Computed values

Q: What does r2SCAN meta-GGA give for a phenacite-type trigermanium tetranitride(11-20) slab?
A: The IE (semilocal DFT) is 6.39 eV and the semilocal EA is 3.72 eV.